DFT results

Compound & System & Method & Remark & Activation energy from the local Arrhenius slope for gaseous product desorption at 250 °C [eV] & log10[k$_{des}$(product) (s⁻¹)] at 250 °C \\
\hline
a-HfO$_{2}$ (6.7 OH/nm²) & reaction O-H* + ZnEt2 → O-ZnEt* + C2H6 (ZnEt2 = diethylzinc), in-plane cell area 1.19 nm², pressure of the gas 10 Pa & transition-state theory on HSE06-D3(BJ)//r²SCAN+rVV10 & not checked against measurements; one patch of a glass that a learned potential made & 0.19 & 12.7 \\